First-principles data

[r²SCAN] AuPd4Ca2As3 (P-4m2, no. 115): calculated density = 8.01 g cm⁻³
[r²SCAN] Ni6Si2B (P-62m, no. 189) (remark: metallic, and in good metals electrons carry most of the heat): κe at 300 K (Wiedemann–Franz, PBEsol) = 37 W/mK, Pugh ratio (K/G) = 2.71, longitudinal sound velocity = 6.73 km/s, transverse wave speed cT = 3.35 km/s, Debye velocity = 3.76 km/s, Debye temp. = 519 K, lower limit of lattice thermal conductivity = 1.6 W/mK